YAuSi in P6_3mc, no. 186, (11-20)-oriented surface, film 6.4 angstroms in thickness by PET-OMAD-S (machine-learned potential) -> surface energy 1.46 J/m²
Ga2AlNP2 in I-4m2, no. 119, (100)-oriented surface, film 5.5 angstroms in thickness by PBEsol -> surface energy 1.01 J/m²
UAsS in I4/mmm, no. 139, (100)-oriented surface, film 7.6 angstroms in thickness by r2SCAN (remark: doubtful) -> surface energy 0.93 J/m²
CsSnFBr2 in P2_1/m, no. 11, (010)-oriented surface, film 10.9 angstroms in thickness by PET-MAD-S 1.6 (machine-learned potential) -> surface energy 0.22 J/m²